Formula, System, Theory, Remark, IR intensity per cell from the dynamic dipole normal to the surface [km/mol]
amorphous SiO₂ with 4.1 OH/nm², "band of the torsion of OH bonded to Si (the lower in wavenumber of 2 such; one mode per cell) at the reacting site after the step O-H* + SiMe3(OEt) → O-SiMe2(OEt)* + CH4, cell area 1.5 nm²", PBEsol, "not checked against measurements; one small patch, and a learned potential made the glass; the product may have lower forms", 19